First-principles data

crystal & symmetry & functional & V/N [A^3/atom] \\
\hline
WGe$_5$C$_6$ & No. 21 & r²SCAN+SOC & 12 \\
monoclinic Sn₃TeSeI₂ & Cm & OFR2 & 35 \\